First-principles data

Calculations on the reaction B-O-H* + SiCl4 → B-O-SiCl3* + HCl (next cycle's ligand exchange; following O-H* + BCl3 → O-BCl2* + HCl and then O-BCl2* + H2O → O-BCl(OH)* + HCl and then O-BCl(OH)* + H2O → O-B(OH)2* + HCl; the grafted B is bonded to one O of the surface) on (101) surface of α-cristobalite SiO₂ with 4.9 Q³ silanols per nm² (A_cell = 1.63 nm²) with HSE06-D3(BJ)//r²SCAN+rVV10 yield a theoretical band gap of the thin slab before the reaction step (surface states included) of 7.70 eV, a pre-reaction HOMO level of the slab relative to E_vac of -8.98 eV, an E_LUMO − E_vac of the slab before reaction of -1.28 eV, a theoretical gap between the highest occupied and lowest unoccupied levels of the reacted thin slab (surface states included, any gaseous product removed) of 7.52 eV, a highest occupied level of the slab relative to the vacuum level after the reaction and removal of any gaseous product of -8.76 eV and a position of the reacted slab's lowest empty electronic state relative to E_vac after release of any product gas of -1.24 eV.
Calculations on a Cl atom (in Cl5W; bonded to W, and to Hf of the surface; one of 2 alike) of reacted WCl6 (split into Cl5W (on Hf and O) and Cl (on Hf)) on bare, unpassivated (1̄11) surface of the monoclinic polymorph of HfO₂ (adsorbate coverage of 0.76 per nm²) with r²SCAN+rVV10 (remark: other products may be lower) yield a d(Cl–W) of 2.43 Å, a bond length between adsorbate Cl and surface Hf of 2.90 Å and a height relative to the topmost heavy atom of the surface before adsorption of 1.7 Å.